DFT results

Ba2PtAu (Amm2); PBE; density 8.63 g/cm³; energy above competing phases 18 meV/atom; cohesive energy 3.84 eV/atom; states at Fermi level 0.56 per eV per atom
Cd-doped GaAs (10^17 cm⁻³) grown at 900 °C with an anion share of 0; VASP (PBEsol with hybrid band edges); log10 of the holes per cm³ 17.05; log10 of the compensating charge per cm³ 13.52; supersaturation -0.509 eV